neutral Sc atom interacting with a neutral Cs atom in vacuum, lowest state found, referenced to the free atoms by scalar-relativistic Hartree-Fock (remark: not checked against measurements) -> interaction energy at a separation of 2 Å 8.463 eV, interaction energy at a separation of 2.2 Å 5.043 eV, interaction energy at a separation of 2.4 Å 3.237 eV, interaction energy at a separation of 2.6 Å 2.171 eV, interaction energy at a separation of 2.8 Å 1.508 eV, interaction energy at a separation of 3 Å 1.061 eV
C at the (10-12)[1-210] symmetric tilt grain boundary in hcp Ru, one solute atom per 0.69 nm² by r2SCAN (remark: not checked against measurements) -> free-surface segregation energy of an interstitial solute in bulk ruthenium (Ru), solute at its post-cleavage position without relocation (negative if favourable) -1.20 eV